formula  space group  theory  result
monoclinic Sc4AsSeS2  P2/m  DFT-r2SCAN  width of the hyperbolic region 0.00 eV; mean imaginary part of the interband dielectric function from 800 to 2500 nm 17
cubic KNa3Pa4O12  Im-3  DFT-r2SCAN  volume per atom 15.0 Å3/atom
MgIr2Zn3  Cmmm  DFT-r2SCAN  width of the hyperbolic region 0.00 eV; mean imaginary part of the interband dielectric function from 800 to 2500 nm 22
orthorhombic TiNb2Ir5  Pbam  DFT-r2SCAN  colour parameter L* 80; a* coordinate in CIELAB color space 1; CIELAB b* (+ yellow, − blue) -2; chroma C* 2